formula  symmetry  method  result
UIBr3  C2/m  r2SCAN+rVV10  density-of-states mass m<sub>d</sub>* for holes 11 m₀; effective valence band density of states (300 K) 9.3e+20 cm^-3; spacing between the uppermost valence band and the next one of like spin 0.01 eV
N2TeS2  C2/m  r2SCAN+rVV10  density-of-states mass m<sub>d</sub>* for holes 6.9 m₀; effective valence band density of states (300 K) 4.6e+20 cm^-3; valence-band separation E<sub>v1</sub> − E<sub>v2</sub> 1.23 eV
CrInSe<sub>3</sub>  Cmc2<sub>1</sub>  r2SCAN+rVV10  density-of-states mass m<sub>d</sub>* for holes 0.72 m₀; effective valence band density of states (300 K) 1.5e+19 cm^-3; spacing between the uppermost valence band and the next one of like spin 0.27 eV
SiAsS  P-1  r2SCAN+rVV10  density-of-states mass m<sub>d</sub>* for holes 1.6 m₀; effective valence band density of states (300 K) 5.1e+19 cm^-3; valence-band separation E<sub>v1</sub> − E<sub>v2</sub> 1.37 eV
MgHTe  C2/m  r2SCAN+rVV10  density-of-states mass m<sub>d</sub>* for holes 6.0 m₀; effective valence band density of states (300 K) 3.7e+20 cm^-3; valence-band separation E<sub>v1</sub> − E<sub>v2</sub> 0.05 eV
BiAsN  Cm  r2SCAN+rVV10  density-of-states mass m<sub>d</sub>* for holes 2.7 m₀; effective valence band density of states (300 K) 1.1e+20 cm^-3; valence-band separation E<sub>v1</sub> − E<sub>v2</sub> 0.66 eV
GdO<sub>4</sub>I  Pca2<sub>1</sub>  r2SCAN+rVV10  density-of-states mass m<sub>d</sub>* for holes 5.1 m₀; effective valence band density of states (300 K) 2.9e+20 cm^-3; spacing between the uppermost valence band and the next one of like spin 0.00 eV
Tl2TeOF4  Cmcm  r2SCAN+rVV10  density-of-states mass m<sub>d</sub>* for holes 2.9 m₀; effective valence band density of states (300 K) 1.2e+20 cm^-3; valence-band separation E<sub>v1</sub> − E<sub>v2</sub> 0.18 eV
Pb<sub>2</sub>As<sub>3</sub>O<sub>6</sub>Cl  Pnma  r2SCAN+rVV10  density-of-states mass m<sub>d</sub>* for holes 3.3 m₀; effective valence band density of states (300 K) 1.5e+20 cm^-3; valence-band separation E<sub>v1</sub> − E<sub>v2</sub> 0.00 eV
PaOCl  C2/m  r2SCAN+rVV10  density-of-states mass m<sub>d</sub>* for holes 13 m₀; effective valence band density of states (300 K) 1.2e+21 cm^-3; spacing between the uppermost valence band and the next one of like spin 0.00 eV
Ca2MgCl6  C2/m  r2SCAN+rVV10  density-of-states mass m<sub>d</sub>* for holes 2.4 m₀; effective valence band density of states (300 K) 9.2e+19 cm^-3; valence-band separation E<sub>v1</sub> − E<sub>v2</sub> 0.14 eV
C<sub>18</sub>H<sub>12</sub>N<sub>2</sub>O<sub>4</sub>Zn  P-1  r2SCAN+rVV10  density-of-states mass m<sub>d</sub>* for holes 11 m₀; effective valence band density of states (300 K) 8.6e+20 cm^-3; valence-band separation E<sub>v1</sub> − E<sub>v2</sub> 0.00 eV
AgTeF<sub>5</sub>  Pnma  r2SCAN+rVV10  density-of-states mass m<sub>d</sub>* for holes 19 m₀; effective valence band density of states (300 K) 2.1e+21 cm^-3; valence-band separation E<sub>v1</sub> − E<sub>v2</sub> 0.00 eV
Be<sub>4</sub>P<sub>6</sub>S<sub>18</sub>  C2/m  r2SCAN+rVV10  density-of-states mass m<sub>d</sub>* for holes 3.9 m₀; effective valence band density of states (300 K) 1.9e+20 cm^-3; valence-band separation E<sub>v1</sub> − E<sub>v2</sub> 0.02 eV
PdBrCl  P21/c  r2SCAN+rVV10  density-of-states mass m<sub>d</sub>* for holes 5.6 m₀; effective valence band density of states (300 K) 3.4e+20 cm^-3; valence-band separation E<sub>v1</sub> − E<sub>v2</sub> 0.00 eV
NH<sub>6</sub>VP<sub>2</sub>O<sub>6</sub>  Cmc2<sub>1</sub>  r2SCAN+U+rVV10  density-of-states mass m<sub>d</sub>* for holes 10 m₀; effective valence band density of states (300 K) 8.1e+20 cm^-3; spacing between the uppermost valence band and the next one of like spin 0.00 eV